Calculated properties

1. freestanding polar orthorhombic (Pmn2_1) HfO$_{2}$ (110) slab with 3 cation layers, indices based on a 3.4 × 5.1 × 3.8 Å unit cell, bare surfaces: HSE06 on r²SCAN+rVV10 geometries (remark: not checked against measurements; the k-mesh can miss a band edge) mean IE of the two faces 7.48 eV, average electron affinity (EA) of the top and bottom surfaces 2.29 eV, theoretical band gap (counting any surface states) 5.18 eV
2. a free-standing (111) film of 3 cation layers cut from polar orthorhombic (Pca21) ZrO2, polar axis c, with 4 H2O taken up on each face per 46 Å² cell: r²SCAN+rVV10 (remark: not checked against measurements; some molecules are loosely bound and turn easily; sensitive to the arrangement of H; the k-mesh can miss a band edge) ionization energy at the positive polar face 5.29 eV, ionization potential of the negatively polarized surface 5.79 eV, electron affinity (positive polarization face) 1.26 eV, electron affinity (negative polarization face) 1.76 eV, theoretical band gap (counting any surface states) 4.03 eV